Task: estimate the r2SCAN+rVV10 result for a vacuum-separated ZrO<sub>2</sub> (100) slab containing 6 cation planes and constructed from the nonpolar orthorhombic structure (space group Pbcn) (both surfaces with 1 × (2 F in place of one O) per 29 Å² cell each, indexed to a 5.0 Å × 5.6 Å × 5.2 Å cell) (remark: not checked against measurements; the Pbcn crystal isn't quite a minimum).
Answer: mean cation Bader charge in cation layer 1 (counted from the surface, mean of both faces) 2.68 e, mean cation Bader charge in cation layer 2 (counted from the surface, mean of both faces) 2.67 e and mean cation Bader charge in cation layer 3 (counted from the surface, mean of both faces) 2.68 e

Task: estimate the r2SCAN+rVV10 result for a vacuum-separated Hf<sub>0.5</sub>Zr<sub>0.5</sub>O<sub>2</sub> (111) slab containing 5 cation planes and constructed from the nonpolar orthorhombic structure (space group Pbcn) (indexing cell 4.9 × 5.7 × 5.2 Å, alternate-plane Hf/Zr order, substitution per face: 2 NH for O per 48 Å²) (remark: not checked against measurements; it may have no barrier to the lower form; sensitive to the arrangement of H; only metastable).
Answer: mean cation Bader charge in cation layer 1 (counted from the face with the higher vacuum level) 2.57 e, mean cation Bader charge in cation layer 2 (counted from the face with the higher vacuum level) 2.68 e, mean cation Bader charge in cation layer 3 (counted from the face with the higher vacuum level) 2.68 e, mean cation Bader charge in cation layer 4 (counted from the face with the higher vacuum level) 2.68 e and mean cation Bader charge in cation layer 5 (counted from the face with the higher vacuum level) 2.56 e